Simulation summary

With DFT (PBE), we obtain for NiCu in Cmmm (at 12 GPa) (remark: doubtful) an electronic density of states near the Fermi level (within about 0.2 eV) of 0.841 states/eV per atom.

With GFN1-xTB (tight binding), we obtain for 1T-NbSe$_{2}$ an electronic density of states near the Fermi level (within about 0.2 eV) of 1.206 states/eV per atom and an average v$_{F}$ of 2.068 10⁵ m/s.

Calculations on orthorhombic PdPt$_{3}$Co$_{2}$Si$_{3}$ in Amm2 with BLYP yield an electronic density of states near the Fermi level (within about 0.2 eV) of 0.718 states/eV per atom, a spin polarization ratio near the Fermi energy of -68.76 % and a maximum spin magnetic moment on a single atom of 1.107 μ_B.

Calculations on α-VSr$_{2}$O$_{4}$ in I4/mmm with SCAN yield an electronic density of states near the Fermi level (within about 0.2 eV) of 0.300 states/eV per atom, a spin polarization ratio near the Fermi energy of 97.44 % and a maximum spin magnetic moment on a single atom of 1.008 μ_B.